Task: estimate the r2SCAN meta-GGA result for TaNbReB (space group Amm2) (wavelength: 633, thickness: 10).
Answer: solar absorptivity of a planar surface 42 %, T$_{vis}$ (daylight, 10 nm thick film) 17 %, bandwidth of hyperbolic dispersion 0.00 eV and difference in reflectivity between polarization directions at a wavelength of 633 nm 3 points